Computed values

[hybrid DFT (HSE06)] ZnSb2F8 [C2/m, #12]: computed energy band gap of an isolated layer = 6.13 eV
[r2SCAN+rVV10] Cd0.257Mg0.743Se [F-43m], random alloy: volume = 27 Å³/atom
[DFT (r2SCAN)] Ba7Nb(BO3)6(3-2-12) slab [R-3, #148], top layer O, then 2 O: on-site magnetic moment μ of the outermost Nb atoms = 0.00 μB
[hybrid DFT (HSE06)] cuprite (Cu2O), Mg_Cu–Na_Cu: total magnetic moment in charge state +1 = 0 μB
[r2SCAN+rVV10] Ge4Te3Se(001) slab [P2/c, #13], top layer 2 Ge, then Te3Se: surface energy per unit area = 0.4 J/m²
[hybrid DFT (HSE06)] BiSb3Te3S3 [Cm, #8]: computed energy band gap of an isolated layer = 1.29 eV
[PBE0] zinc oxide (ZnO), Cu_Zn: (+1/0) donor level above the valence band = 0.55 eV
[hybrid DFT (HSE06)] Ga0.5Rh1.5O3 [R-3c], random alloy: computed band gap E_g = 2.9 eV
[r2SCAN with HSE06 band edges] ε-Ag2V4O11, Ag_i, host decomposition products as atomic reservoirs: formation energy at the VBM for charge state +1 = -0.73 eV, formation energy at the VBM for charge state 0 = 1.14 eV
[r2SCAN with HSE06 band edges] powellite (CaMoO4), Nb_Mo (remark: further charges may be stable): (0/-1) acceptor level above the valence band = 1.45 eV, (0/-1) acceptor level below the conduction band = 3.43 eV
[DFT (r2SCAN)] HfZrZn6 intermetallic [P-6m2, #187], (10-10) surface plane, top layer 2 Zn, then Zn and Hf: vacuum work function = 4.4 eV
[hybrid DFT (HSE06)] bismuth magnesium selenide (Bi2MgSe4) [R-3m, #166], N_Se, 6c site (0, 0, 0.13): (0/-1) acceptor level above the valence band = 0.00 eV, (0/-1) acceptor level below the conduction band = 1.20 eV
[r2SCAN with HSE06 band edges] AgPS [Pnma, #62], v_P: no. of unpaired e⁻ (charge +1) = 0.00, no. of unpaired e⁻ (charge 0) = 1, no. of unpaired e⁻ (charge -1) = 0.00
[DFT (r2SCAN)] Pr5Ni6In11 intermetallic [Cmmm, #65], (110) surface plane, top layer Pr, then Ni: vacuum work function = 3.3 eV
[r2SCAN with HSE06 band edges] potassium lithium gallium fluoride (K2LiGaF6) [Fm-3m, #225], Li_Ga (remark: further charges may be stable): no. of unpaired e⁻ (charge -1) = 1, no. of unpaired e⁻ (charge -2) = 0.00
[r2SCAN on a learned potential's paths] Mg2NiRh5B2 [P4/mbm], B migration by the vacancy mechanism, path: the easiest: migration energy barrier = 2.29 eV